Calculated properties

formula  system  functional  remark  relative energy (polar Pca2_1 phase = 0) [meV per formula unit]
antipolar orthorhombic Hf0.5Zr0.5O2 (space group Pbca) in which yttrium and gallium substitute for 6.25% and 6.25% of the cations, respectively, and 3.12% of the oxygen sites are left empty to compensate  zero external stress, random alloy modelled by one Hf14Zr14Y2Ga2O62 SQS  PBEsol  not checked against measurements  4.0
t-phase ZrO2 (P42/nmc) with 9.38% Co (cation-site basis) and 4.69% compensating O vacancies (O-site basis)  zero external stress, random alloy modelled by one Zr29Co3O61 SQS  r²SCAN+rVV10  this method missed its lab check  -39.7
Pbca-phase Hf0.5Zr0.5O2:Mo (Mo on 12.5% of cation sites) with compensating cation vacancies on 6.25% of cation sites  zero external stress, random alloy modelled by one Zr14Hf12Mo4O64 SQS  r²SCAN+rVV10  not checked against measurements  0.8
HfO2 in the antipolar Pbca structure, dual-substituted on the cation sublattice with 3.12% Lu and 3.12% Nb  zero external stress, random alloy modelled by one Hf30LuNbO64 SQS  r²SCAN+rVV10  not checked against measurements  -19.7
monoclinic (P21/c) HfO2 with Ce on 3.12% of the cation sites  stress-free, one quasi-random Hf31CeO64 cell  r2SCAN  not checked against measurements  -53.9
t-phase Hf0.5Zr0.5O2 (P42/nmc) with 6.25% Lu (cation-site basis) and 1.56% compensating O vacancies (O-site basis)  zero external stress, random alloy modelled by one Hf15Zr15Lu2O63 SQS  HSE06 on r²SCAN+rVV10 geometries  the same calculation in r2SCAN+rVV10 missed its lab check  26.8
non-polar orthorhombic (Pbcn) HfO2 with Al on 6.25% of the cation sites, Sc on 6.25% of the cation sites and compensating vacancies on 3.12% of the O sites  stress-free, one quasi-random Hf28Al2Sc2O62 cell  r2SCAN  not checked against measurements  10.8
vacancy-compensated N-doped HfO2 (monoclinic, P21/c) with 3.12% N on anion sites and 1.56% vacancies on O sites  variable-cell relaxation to zero stress, Hf32O61N2 supercell  LDA  not checked against measurements  -56.6
Hf0.5Zr0.5O2 in the antipolar Pbca structure, dual-substituted on the cation sublattice with 12.5% Lu and 12.5% Nb  zero external stress, random alloy modelled by one Hf12Zr12Lu4Nb4O64 SQS  r²SCAN+rVV10  not checked against measurements  -15.5
tetragonal (P42/nmc) HfO2 with Lu on 6.25% of the cation sites and Ta on 6.25% of the cation sites  stress-free, one quasi-random Hf28Lu2Ta2O64 cell  LDA  the same calculation in r2SCAN+rVV10 missed its lab check; the tetragonal cell is distorted, and is tetragonal only on average  57.6
(Gd, Ta)-codoped t-Hf0.5Zr0.5O2 (P42/nmc) with dopants on 12.5% and 12.5% of cation sites, respectively  zero external stress, random alloy modelled by one Hf12Zr12Gd4Ta4O64 SQS  LDA  the same calculation in r2SCAN+rVV10 missed its lab check  -10.4
non-polar orthorhombic (Pbcn) HfO2 with Lu on 6.25% of the cation sites and compensating vacancies on 1.56% of the O sites  stress-free, one quasi-random Hf30Lu2O63 cell  r²SCAN+rVV10  not checked against measurements  88.0
t-phase ZrO2 (P42/nmc) with 6.25% Ni (cation-site basis) and 3.12% compensating O vacancies (O-site basis)  zero external stress, random alloy modelled by one Zr30Ni2O62 SQS  r2SCAN  the same calculation in r2SCAN+rVV10 missed its lab check  -12.8
antipolar orthorhombic (Pbca) ZrO2 with Y on 6.25% of the cation sites and compensating vacancies on 1.56% of the O sites, with the dopants filling adjacent cation planes in turn, normal to the polar phase's c axis  variable-cell relaxation to zero stress, Zr30Y2O63 supercell  PBEsol  not checked against measurements  -10.0
antipolar o-HfO2 (Pbca) with Ti substituted at 25% of the cation sites  zero external stress, random alloy modelled by one Hf24Ti8O64 SQS  LDA  not checked against measurements  -13.2
t-phase HfO2 (P42/nmc) with 12.5% Y (cation-site basis) and 3.12% compensating O vacancies (O-site basis)  zero external stress, random alloy modelled by one Hf28Y4O62 SQS  HSE06 on r²SCAN+rVV10 geometries  the same calculation in r2SCAN+rVV10 missed its lab check; the tetragonal cell is distorted, and is tetragonal only on average  -7.5
tetragonal (P42/nmc) ZrO2 with Nb on 3.12% of the cation sites and N on 1.56% of the anion sites  stress-free, one quasi-random Zr31NbO63N cell  r2SCAN  the same calculation in r2SCAN+rVV10 missed its lab check  27.7
t-phase Hf0.5Zr0.5O2 (P42/nmc) with 9.38% Ni (cation-site basis) and 4.69% compensating O vacancies (O-site basis)  zero external stress, random alloy modelled by one Zr15Hf14Ni3O61 SQS  LDA  the same calculation in r2SCAN+rVV10 missed its lab check; the tetragonal cell is distorted, and is tetragonal only on average  -30.4
non-polar orthorhombic (Pbcn) Hf0.5Zr0.5O2 with Ta on 3.12% of the cation sites and N on 1.56% of the anion sites  stress-free, one quasi-random Zr16Hf15TaO63N cell  HSE06 on r²SCAN+rVV10 geometries  not checked against measurements  16.4
antipolar orthorhombic (Pbca) HfO2 with La on 3.12% of the cation sites and Ta on 3.12% of the cation sites  stress-free, one quasi-random Hf30LaTaO64 cell  r²SCAN+rVV10  not checked against measurements  -20.2
ZrO2 in the antipolar Pbca structure, dual-substituted on the cation sublattice with 12.5% La and 12.5% Nb  zero external stress, random alloy modelled by one Zr24La4Nb4O64 SQS  r²SCAN+rVV10  not checked against measurements; the polar phase is strongly distorted  4.3
m-HfO2 (space group P21/c) with substitutional Y at 12.5% and Si at 6.25% of cation sites plus charge-compensating vacancies at 3.12% of O sites  zero external stress, random alloy modelled by one Hf26Y4Si2O62 SQS  r2SCAN  not checked against measurements; the polar phase is strongly distorted  -20.0
Pbcn-phase HfO2 with Sn substituting 6.25% of the cations  zero external stress, random alloy modelled by one Hf30Sn2O64 SQS  PBEsol  not checked against measurements  41.2
antipolar o-HfO2 (Pbca) with 6.25% Pb cation substitution compensated by 3.12% vacancies on the O sublattice  zero external stress, random alloy modelled by one Hf30Pb2O62 SQS  HSE06 on r²SCAN+rVV10 geometries  not checked against measurements  -12.6